## reaction AlH(dmap)* → AlH* + dmap* on Cu(111), dmap: 1-dimethylamino-2-propoxide
rev-vdW-DF2 results
remark: this method puts whole depositions too far uphill
ΔE_rxn (species adsorbed separately): 1.37 eV

## bare tungsten(110), reaction C5H13O2Si* → C3H7* + C2H6O2Si* at a full inhibitor layer of trimethoxy(propyl)silane (bound by Si(nPr)(OMe)3 → SiC5H13O2* + CH2O* + ½ H2; 2.0 per nm²), surface cell area 1.48 nm²
optB88-vdW//r²SCAN+rVV10 results
remark: r2SCAN+rVV10 missed its lab check on layers' densities and losses; the products may lie far above their lowest places
reaction energy to the adsorbed products: 1.13 eV

## splitting of CH3NH2* into co-products CH3* and NH2* on the (321) face of molybdenum
rev-vdW-DF2 results
remark: not checked against measurements
ΔE_rxn (species adsorbed separately): -1.75 eV

## bare Ru(0001), reaction Hf(OtBu)4 → Hf(OtBu)3* + OtBu* (Hf(OtBu)4 = tetrakis(tert-butoxo)hafnium), 1.57 nm² cell
r²SCAN+rVV10 results
remark: not checked against measurements
energy change from isolated reactants to adsorbed products, surface annealed: -3.35 eV

## reaction of adsorbed hfac with adsorbed CH3CH2OH to give adsorbed Hhfac and adsorbed CH3CH2O on Rh(111), Hhfac: hexafluoroacetylacetone (enol), hfac: hexafluoroacetylacetonate
RPBE//rev-vdW-DF2 results
remark: not checked against measurements
ΔE_rxn (species adsorbed separately): -0.01 eV

## Cu2O(100) with 5.6 bridging OH per nm² (a model of copper's native oxide), reaction Hf(NMe2)4 → Hf(NMe2)3* + NMe2* (Hf(NMe2)4 = tetrakis(dimethylamido)hafnium) at a full inhibitor layer of aniline (bound by aniline + OH* → C6H6N* + H2O; 4.2 per nm²), less one molecule per cell,, 1.43 nm² cell
r²SCAN+rVV10 results
remark: not checked against measurements; a product has no bond to the surface, and might desorb; a surface atom is drawn up, over an unknown barrier
reaction energy before product desorption, relative to the separated reactants: -0.43 eV

## bare cobalt(0001), reaction MoO2Cl2 → MoO2Cl* + Cl* at a full inhibitor layer of aniline (bound by aniline → C6H6N* + ½ H2; 2.0 per nm²), surface cell area 1.47 nm²
rev-vdW-DF2//r²SCAN+rVV10 results
remark: not checked against measurements; the inhibitors move aside, over an unknown barrier
reaction energy before product desorption, relative to the separated reactants: -2.43 eV

## reaction Cu(vtms)* → Cu* + vtms* on Al-terminated θ-CuAl2(001), vtms: vinyltrimethylsilane, SiC5H12
r²SCAN+rVV10//rev-vdW-DF2 results
remark: this method puts whole depositions too far uphill; the surface itself rearranges
ΔE_rxn (species adsorbed separately): -0.37 eV

## elementary step AlH(CH3)2Cl* → AlH(CH3)2* + Cl* at the Al/Rh-terminated (110) surface of RhAl
optB88-vdW//rev-vdW-DF2 results
remark: this method puts whole depositions too far uphill; a bond is so stretched that an adsorbate may be little more than its pieces
ΔE_rxn (species adsorbed separately): 0.01 eV

## α-quartz SiO2(0001) with 9.7 F per nm², etch step (*O)2SiF2 + ClF3(g) → (*O)SiF3 + *OClF2 (ClF3 breaking the Si-O back bond), 1.44 nm² cell
rev-vdW-DF2//r²SCAN+rVV10 results
remark: not checked against measurements; other bonds change too
E(product) − E(separated reactants): 0.63 eV

## amorphous Si3N4 surface with 4.3 NH2 nm⁻² and 4.3 NH nm⁻², reaction Mo(C6H6)2 → Mo(C6H6)* + C6H6 at a full inhibitor layer of acetylacetone (enol) (bound by Hacac + NH2* → C5H7O2* + NH3; 3.4 per nm²), less one molecule per cell,, surface cell area 1.16 nm²
r²SCAN+rVV10 results
remark: not checked against measurements; a structure isn't fully relaxed; its edge-sharing tetrahedra may be unusually reactive; one patch of a glass that a learned potential made; the slab has a lower form
reaction energy before product desorption, relative to the separated reactants: 1.32 eV

## *CHCHCHCCHO + *O → *CCHCHCCHO + *OH on Ir(111)
rev-vdW-DF2 results
remark: not checked against measurements
ΔE_rxn (species adsorbed separately): 0.25 eV

## CH3N(CH)CH2* → CH3NCH2* + CH* on Al-terminated RuAl(100)
r²SCAN+rVV10//rev-vdW-DF2 results
remark: not checked against measurements
ΔE_rxn (species adsorbed separately): 0.53 eV

## the reaction NiCl* → Ni* + Cl* on Si-terminated NiSi2(111)
rev-vdW-DF2 results
remark: this method puts whole depositions too far uphill
ΔE_rxn (species adsorbed separately): -0.23 eV

## hydrogen-passivated (2×1) reconstruction of the silicon (001) surface, outside the reaction site, reaction SiH2CH3* → SiH* + CH4(g) (elimination from an adsorbed fragment; the group's CH3 leaves with one of its own H atoms) at the two atoms of one dimer (Si-SiH2CH3 and Si-H), 2.36 nm² supercell
HSE06-D3(BJ)//r²SCAN+rVV10 results
remark: not checked against measurements
reaction energy to the separated products: 1.76 eV
E_rxn, adsorbed final state, no desorption: 1.61 eV
desorption energy of the volatile product: 0.15 eV

## elementary step TiH(NH)F* → TiH(NH)* + F* at the N/Ti-terminated (100) surface of TiN
RPBE//rev-vdW-DF2 results
remark: this method puts whole depositions too far uphill
ΔE_rxn (species adsorbed separately): 1.20 eV

## dissociation AlH2(Me-amd)* → AlH2* + Me-amd* on the Al/Co-terminated CoAl(110) surface, Me-amd: N,N'-dimethylacetamidinate
r²SCAN+rVV10//rev-vdW-DF2 results
remark: this method puts whole depositions too far uphill; the slab's lower magnetic state isn't used
ΔE_rxn (species adsorbed separately): 0.78 eV

## hydroxylated α-Al2O3(0001) surface (15.3 bridging OH nm⁻²), reaction O-H* + O-SiH2I* → (O)2SiH2* + HI (later ligand exchange; following O-H* + SiH2I2 → O-SiH2I* + HI; the grafted Si is bonded to one O of the surface), 1.37 nm² supercell
RPBE//r²SCAN+rVV10 results
remark: not checked against measurements
energy of reaction to the separated products, best of the sites examined: 0.17 eV

## elementary step HCHO* → CH2* + O* at the Al/Ni-terminated (110) surface of NiAl
rev-vdW-DF2 results
remark: not checked against measurements
ΔE_rxn (species adsorbed separately): -0.44 eV

## aminated monoclinic HfO2(001), with 3.8 bridging NH2 and 3.8 bridging OH per nm², reaction N-H* + HfCl4 → N-HfCl3* + HCl (first ligand exchange), 1.06 nm² cell
HSE06-D3(BJ)//r²SCAN+rVV10 results
remark: not checked against measurements; other bonds change too
reaction energy with both reactants and products at infinite separation: -0.47 eV
reaction energy ΔE, separated reactants → adsorbed products (before desorption): -0.84 eV
desorption energy of the volatile product: 0.37 eV

## elementary step MoNF5* → MoNF4* + F* on β-Mo2N(001) (Mo/N termination)
r²SCAN+rVV10//rev-vdW-DF2 results
remark: this method puts whole depositions too far uphill; may include the slab's own magnetism
ΔE_rxn (species adsorbed separately): -1.27 eV

## reaction Ta(HN(CH3)2)(N(CH3)2)4N* → Ta(N(CH3)2)4N* + HN(CH3)2* on N-terminated ε-TaN(10-11)
optB88-vdW//rev-vdW-DF2 results
remark: this method puts whole depositions too far uphill
ΔE_rxn (species adsorbed separately): -2.67 eV

## surface reaction CH2N* → HCN* + H* on the Ni-terminated δ-Ni2Si(100) surface (axes b < a < c)
optB88-vdW//rev-vdW-DF2 results
remark: not checked against measurements
ΔE_rxn (species adsorbed separately): 0.34 eV

## organosilicate glass (SiCOH) with one methyl group to three Si (modelled as Si30C10O55H30), reaction Si-CH3 + H2 → Si-H + CH4 of one molecule with one Si-CH3 bond, at one 1.83 Å bond picked as typical, with the attacked Si bonded to 3 O and 1 C, and the leaving C to 3 H and 1 Si at angles of 109°, 111° and 113° to the bond
r²SCAN+rVV10 results
remark: this method missed its lab check on reaction energies; the glass is a bond-switching model
energy change on reaction (starting from the free gas and the empty glass, by-product lost to the gas phase, negative if energetically favoured): 0.01 eV

## non-crystalline Ta2O5 with 4.7 surface OH groups per square nanometer, reaction [C5H7O2]* + MoCl5 → Cl* + [C5H7O2]MoCl4* at a full inhibitor layer of acetylacetone (enol) (bound by Hacac + OH* → C5H7O2* + H2O; 3.1 per nm²), surface cell area 1.27 nm²
optB88-vdW//r²SCAN+rVV10 results
remark: not checked against measurements; in the adsorbed product the ligand only bridges to the surface; one patch of a glass that a learned potential made; the slab has a lower form
reaction energy before product desorption, relative to the separated reactants: -0.73 eV

## (2×1)-reconstructed Si0.5Ge0.5(100) with each dimer atom capped by one H, reaction GeH4 → GeH3* + H* (opening one of the surface's Si-Ge bonds), surface cell area 1.22 nm²
r²SCAN+rVV10 results
remark: not checked against measurements; one random arrangement of the alloy
reaction energy before product desorption, relative to the separated reactants: -0.38 eV

## SiHBr3* → SiHBr2* + Br* on the Si-terminated tetragonal MoSi2(112) surface
r²SCAN+rVV10//rev-vdW-DF2 results
remark: not checked against measurements
ΔE_rxn (species adsorbed separately): -1.55 eV

## N(CH3)2 ligand loss, Al(N(CH3)2)Cl2* → AlCl2* + N(CH3)2*, on the Al/Ir-terminated (110) face of IrAl
RPBE//rev-vdW-DF2 results
remark: this method puts whole depositions too far uphill
ΔE_rxn (species adsorbed separately): 0.36 eV

## the reaction Sc(acac)* → Sc(CH3C(O)CHC(CH2)O)* + H* on Al/Sc-terminated Al3Sc(111), acac: acetylacetonate
optB88-vdW//rev-vdW-DF2 results
remark: this method puts whole depositions too far uphill
ΔE_rxn (species adsorbed separately): -0.05 eV

## *CH3CH(CH3)CH3 → *CH3CH(CH2)CH3 + *H on Al3Ti(110) (Al-terminated)
optB88-vdW//rev-vdW-DF2 results
remark: not checked against measurements
ΔE_rxn (species adsorbed separately): 0.57 eV

## amorphous WO3 with 4.1 OH per nm² (a model of tungsten's native oxide), reaction O-H* + Hf(NO3)4 → O-Hf(NO3)3* + HNO3, 1.46 nm² cell
HSE06-D3(BJ)//r²SCAN+rVV10 results
remark: not checked against measurements; one patch of a glass that a learned potential made; the path is probably at a poor site
reaction energy before product desorption, relative to the separated reactants: -1.08 eV
reaction energy to the fully separated products, referenced to the separated reactants: -1.09 eV
ΔE_des (gaseous product): -0.02 eV

## bare Ge(100), with buckled dimers (p(2×2)), etch step (*Ge)2(*GeCl)GeCl → the surface without it + GeCl2(g) (GeCl2 leaving, with its neighbour's Cl; once the site has reacted with 1 Cl2), 1.28 nm² cell
HSE06-D3(BJ)//r²SCAN+rVV10 results
remark: r2SCAN+rVV10 missed its lab check on desorption; for the first to leave a perfect terrace; other bonds change too
reaction energy to the separated products: 4.03 eV
energy to desorb the gaseous product: 1.65 eV